DFT results

When the (100) facet of palladium gallium antimonide (Pd2GaSb) [Pmn2_1, orthorhombic] (5.6 Å film) is calculated with revPBE, the work function is 4.25 eV.
When the (11-20) facet of iron nickel telluride (FeNiTe2) [P-3m1, trigonal] (3.9 Å film) is calculated with PBE+rVV10L (remark: doubtful), the work function is 4.27 eV.